Within DFT (r2SCAN), CoAsTe (Pbca) is found to have a splitting of the top two valence bands of 0.00 eV.
LaIrAl (Pnma) was studied in DFT (r2SCAN), where its average net Bader charge per La atom equals 1.33 e, its average net Bader charge per Ir atom equals -2.77 e and its average net Bader charge per Al atom equals 1.44 e.